Computed values

* gaseous InMe2Ph, name: dimethyl(phenyl)indium: binary-encounter-Bethe (BEB) theory on G0W0 levels//ωB97X-D3(BJ) (remark: not checked against measurements) E(σ_max) for electron-impact ionization 71 eV
* gaseous BCl2(hmds), name: (bis(trimethylsilyl)amino)dichloroborane: binary-encounter-Bethe (BEB) theory on Hartree-Fock orbitals with an ωB97M-V threshold (remark: not checked against measurements) E(σ_max) for electron-impact ionization 73 eV
* gaseous SnCl3(OPh), name: trichloro(phenoxo)tin: binary-encounter-Bethe (BEB) theory on G0W0 levels//ωB97X-D3(BJ) (remark: not checked against measurements) E(σ_max) for electron-impact ionization 72 eV
* gaseous GaH(NH2), name: amidohydridogallium: binary-encounter-Bethe (BEB) theory on G0W0 levels//ωB97X-D3(BJ) (remark: not checked against measurements) E(σ_max) for electron-impact ionization 72 eV
* gaseous ZnH(tBu), name: (tert-butyl)hydridozinc: binary-encounter-Bethe (BEB) theory on G0W0 levels//ωB97X-D3(BJ) (remark: not checked against measurements) E(σ_max) for electron-impact ionization 76 eV
* gaseous BMe2I, name: iododimethylborane: binary-encounter-Bethe (BEB) theory on G0W0 levels//ωB97X-D3(BJ) (remark: not checked against measurements) E(σ_max) for electron-impact ionization 62 eV
* gaseous TeCl(OEt), name: chloro(ethoxo)tellurium: binary-encounter-Bethe (BEB) theory on G0W0 levels//ωB97X-D3(BJ) (remark: not checked against measurements) E(σ_max) for electron-impact ionization 68 eV
* gaseous Ge(OH)2, name: dihydroxogermanium: binary-encounter-Bethe (BEB) theory on G0W0 levels//ωB97X-D3(BJ) (remark: not checked against measurements) E(σ_max) for electron-impact ionization 80 eV
* gaseous SnMe3(CH2SiMe3), name: trimethyl(trimethylsilylmethyl)tin: binary-encounter-Bethe (BEB) theory on G0W0 levels//ωB97X-D3(BJ) (remark: not checked against measurements) E(σ_max) for electron-impact ionization 66 eV
* gaseous SiF2ClI, name: chlorodifluoroiodosilane: binary-encounter-Bethe (BEB) theory on G0W0 levels//ωB97X-D3(BJ) (remark: not checked against measurements) E(σ_max) for electron-impact ionization 75 eV
* gaseous SnMeBr2, name: dibromo(methyl)tin: binary-encounter-Bethe (BEB) theory on G0W0 levels//ωB97X-D3(BJ) (remark: not checked against measurements) E(σ_max) for electron-impact ionization 59 eV
* gaseous SnH3Ph, name: trihydrido(phenyl)tin: binary-encounter-Bethe (BEB) theory on G0W0 levels//ωB97X-D3(BJ) (remark: not checked against measurements) E(σ_max) for electron-impact ionization 66 eV